When the reaction O-AlMe2* + O3 → O-AlMe(OOOMe)* (oxidant's insertion; following O-H* + AlMe3 → O-AlMe2* + CH4; the grafted Al is bonded to one O and one OH of the surface) on α-cristobalite SiO<sub>2</sub>(101) surface with a single-silanol density of 4.9 nm⁻² (A = 1.63 nm² per surface cell) is calculated with ωB97M-V//r²SCAN+rVV10 (remark: not checked against measurements; a barrierless path may exist; a lower path may exist; one determinant describes ozone poorly; the surface has already gained unpaired spins), the E<sub>a</sub> (relative to the adsorbed state) is -0.09 eV and the ΔE‡_overall, largest rise from any state to a subsequent one is 0.00 eV.